Computed values

MnV(PO4)2 [P21/m] was studied in r²SCAN+U, where its single-crystal elastic constant C46 equals 4.6 GPa.
Nb₆GeSb [#200] was studied in r2SCAN, where its real dielectric function ε_1(633 nm) equals 3.0 and its ε″(633 nm) equals 27.